When Na2HoWO4(PO4) [Ibca] is calculated with r²SCAN, the phosphorus electric field gradient (V_zz) is 1.44 ×10²¹ V/m² and the η_Q(P) is 0.15. When Na3Cr2H9 [P-3m1] is calculated with HSE06, the calculated E_g (direct) is 5.02 eV.